* Ca2CoIr2 (Immm): r2SCAN quadrupole coupling size (Co) 16.5 MHz, highest NQR line (Co) 3.38 MHz
* trigonal ZnGeTeO6 (P312, no. 149): r2SCAN quadrupole coupling size (Ge) 10.9 MHz, highest NQR line (Ge) 1.82 MHz, field gradient Vzz (Te) 4.63 ×10²¹ V/m², field gradient's asymmetry (Te) 0.00, field gradient Vzz (O) -12.1 ×10²¹ V/m², field gradient's asymmetry (O) 0.60
* rhombohedral Ti4MoC4N (R-3m, no. 166): r2SCAN quadrupole coupling size (N) 0.174 MHz, highest NQR line (N) 0.131 MHz
* cubic La4Re6O19 (I23, no. 197): r2SCAN quadrupole coupling size (Re) 312 MHz, highest NQR line (Re) 86.6 MHz
* rhombohedral GaAl2Ge (R3m, no. 160): r2SCAN quadrupole coupling size (Ge) 15.5 MHz, highest NQR line (Ge) 2.58 MHz
* hexagonal Sc3PdCu2Al3 (P-62m, no. 189): r2SCAN quadrupole coupling size (Pd) 105 MHz, highest NQR line (Pd) 31.4 MHz, field gradient Vzz (Cu) 4.62 ×10²¹ V/m², field gradient's asymmetry (Cu) 0.00, quadrupole coupling size (Cu) 24.6 MHz, highest NQR line (Cu) 12.3 MHz
* tetragonal Ti5Ga2Ge (I4/mcm, no. 140): r2SCAN quadrupole coupling size (Ge) 8.30 MHz, highest NQR line (Ge) 1.38 MHz
* orthorhombic ScCuZn2 (Cmcm, no. 63): r2SCAN quadrupole coupling size (Cu) 21.8 MHz, highest NQR line (Cu) 11.1 MHz, field gradient Vzz (Zn) -2.79 ×10²¹ V/m², field gradient's asymmetry (Zn) 0.96, quadrupole coupling size (Zn) 8.23 MHz, highest NQR line (Zn) 2.19 MHz
* monoclinic NaGa(SeO4)2 (C2/m, no. 12): r2SCAN quadrupole coupling size (Ga) 11.0 MHz, highest NQR line (Ga) 5.71 MHz, field gradient Vzz (Se) -6.58 ×10²¹ V/m², field gradient's asymmetry (Se) 0.33
* Ca3PtIn3Si2 (P-62m): r2SCAN quadrupole coupling size (In) 165 MHz, highest NQR line (In) 27.3 MHz, field gradient Vzz (Si) -5.00 ×10²¹ V/m², field gradient's asymmetry (Si) 0.00
* tetragonal BaMgRhZn2 (P4/mmm, no. 123): r2SCAN quadrupole coupling size (Mg) 17.3 MHz, highest NQR line (Mg) 5.19 MHz, field gradient Vzz (Rh) 5.38 ×10²¹ V/m², field gradient's asymmetry (Rh) 0.00, field gradient Vzz (Zn) -11.9 ×10²¹ V/m², field gradient's asymmetry (Zn) 0.10
* tetragonal HfZrAu (P4/mmm, no. 123): r2SCAN quadrupole coupling size (Zr) 0.394 MHz, highest NQR line (Zr) 0.118 MHz
* RbBiH2F8 (P-1): r2SCAN+rVV10 quadrupole coupling size (Bi) 207 MHz, highest NQR line (Bi) 34.1 MHz, field gradient Vzz (H) 3.65 ×10²¹ V/m², field gradient's asymmetry (H) 0.01, quadrupole coupling size (H) 0.252 MHz, highest NQR line (H) 0.190 MHz
* KBe2InF8 (C2/m): r2SCAN quadrupole coupling size (Be) 0.580 MHz, highest NQR line (Be) 0.291 MHz, field gradient Vzz (In) -2.73 ×10²¹ V/m², field gradient's asymmetry (In) 0.72, quadrupole coupling size (In) 51.0 MHz, highest NQR line (In) 8.12 MHz
* BaMgAgSb2 (I-4m2): r2SCAN+rVV10 quadrupole coupling size (Mg) 0.736 MHz, highest NQR line (Mg) 0.221 MHz, field gradient Vzz (Ag) -0.09 ×10²¹ V/m², field gradient's asymmetry (Ag) 0.00, field gradient Vzz (Sb) 21.6 ×10²¹ V/m², field gradient's asymmetry (Sb) 0.53
* HfNiSi3 (Cmmm): r2SCAN quadrupole coupling size (Ni) 5.02 MHz, highest NQR line (Ni) 2.52 MHz
* tetragonal Y2Cu2O2SeS (P4mm, no. 99): r2SCAN quadrupole coupling size (S) 3.25 MHz, highest NQR line (S) 1.62 MHz
* monoclinic In2ZrBr4Cl2 (C2/m, no. 12): r2SCAN+rVV10 quadrupole coupling size (Zr) 25.6 MHz, highest NQR line (Zr) 7.61 MHz, field gradient Vzz (Br) 7.18 ×10²¹ V/m², field gradient's asymmetry (Br) 0.90, quadrupole coupling size (Br) 53.6 MHz, highest NQR line (Br) 30.2 MHz
* rhombohedral Ba7Ga(BO3)6 (R-3, no. 148): r2SCAN quadrupole coupling size (B) 2.55 MHz, highest NQR line (B) 1.28 MHz
* EuH2SiO4 (I-42d): r2SCAN quadrupole coupling size (O) 3.20 MHz, highest NQR line (O) 0.853 MHz
* trigonal SrCaCoF6 (P-31c, no. 163): r2SCAN+U quadrupole coupling size (Ca) 2.54 MHz, highest NQR line (Ca) 0.545 MHz, field gradient Vzz (Co) 9.65 ×10²¹ V/m², field gradient's asymmetry (Co) 0.00, quadrupole coupling size (Co) 98.0 MHz, highest NQR line (Co) 21.0 MHz
* monoclinic SrAl2TeO6 (C2/c, no. 15): r2SCAN quadrupole coupling size (Al) 6.73 MHz, highest NQR line (Al) 1.91 MHz, field gradient Vzz (Te) -45.3 ×10²¹ V/m², field gradient's asymmetry (Te) 0.28
* ZrMn6Sn6 (P6/mmm): r2SCAN quadrupole coupling size (Mn) 26.7 MHz, highest NQR line (Mn) 7.86 MHz
* tetragonal MgPd4Pt4 (I4/mmm, no. 139): r2SCAN quadrupole coupling size (Pd) 22.2 MHz, highest NQR line (Pd) 6.34 MHz